DFT results

Crystal	System	Functional	Magnetization M [Bohr magnetons per atom]
A15 V3Al	+1.5% strain along [110], no Poisson relaxation	DFT-PBEsol	0.00